Crystal; Space group; System; Theory; Remark; Result
TaC (tantalum monocarbide); Fm-3m, #225; Si in solid solution, rich limits from the elemental reference phases or the onset of spontaneous vacancy formation, neglecting secondary compound phases; RPBE on r²SCAN geometries; the same calculation in r2SCAN missed its lab check; "equilibrium activation energy Q for diffusion via C vacancies in the Ta-rich limit, measured from its lowest-energy site 3.99 eV; activation energy for C-vacancy-mediated diffusion at equilibrium under C-rich conditions, referenced to the most stable site 5.24 eV"
the gas-phase ion-pair formation e⁻ + MoCl2(NMe2) → MoCl(NMe2)⁺ + Cl⁻ + e⁻; -; -; ωB97M-V//ωB97X-D3(BJ); not checked against measurements; thermochemical threshold at 0 K 7.65 eV